Computed values

compound  symmetry  system  theory  net magnetic moment μ [μB per atom]
α-titanium trichloride  R-3, No. 148  -  LDA  0.2
B1 uranium arsenide  -  (001) face, 8.5-Å-thick slab  PBEsol  1.2
Fe5CoNi4  -  film with its surfaces parallel to the (110) planes, ~8 Å slab cut parallel to {310} of the tetragonal parent structure, with Pt occupying the outermost Fe sites  PBEsol  1.6
ordered Ta0.5Nb0.5FeCoGa  P-4m2, No. 115  -  PBEsol  0.3